| Formula | Symmetry | Method | Remark | Volume [Å³ per atom] |
|---|---|---|---|---|
| TaV2C3 | #187 | r²SCAN | doubtful | 10.1 |
| CaLiLuIn | F-43m | r²SCAN | - | 26.0 |